DFT results

According to r2SCAN, FeF3 (Pm-3m) (spins up-up-down-down) has a net magnetic moment μ of 0.00 Bohr magnetons per atom.

At the OFR2 level, Pt2CoSc3 (P4/mmm, No. 123) (ε_biax = -0.75% in the (001) plane) (remark: doubtful) shows a net magnetic moment μ of 0.12 Bohr magnetons per atom.

According to PBEsol+SOC, NaInMoF6 (P312) has a net magnetic moment μ of 0.22 Bohr magnetons per atom.

According to optB88-vdW, Cu2PtMn (P4/mmm, No. 123) (at 2.5 GPa) has a net magnetic moment μ of 1.13 Bohr magnetons per atom.

According to PBEsol, NiFe2 (Cmcm, No. 63) has a net magnetic moment μ of 1.83 Bohr magnetons per atom.

At the r2SCAN level, NiSrF4 (Cmcm, No. 63) shows a net magnetic moment μ of 0.33 Bohr magnetons per atom.

According to HSE06+D3(BJ), C12H24MnN6O2S4 (P21/c) (at 2 GPa) has a net magnetic moment μ of 0.10 Bohr magnetons per atom.

At the revTPSS level, CuRb2BrCl2I (Amm2, No. 38) (remark: not the ground state; doubtful: the run may have ended in a false, metastable or unconverged electronic or spin state) shows a net magnetic moment μ of 0.00 Bohr magnetons per atom.